## Ti6Cr5Al in Immm
SevenNet-0 (machine-learned potential) results
incompressibility: 157 GPa

## Ba₂Mg₆Si₂Ge in Ima2, no. 46
DFT-PBEsol results
E_form: -0.29 eV atom⁻¹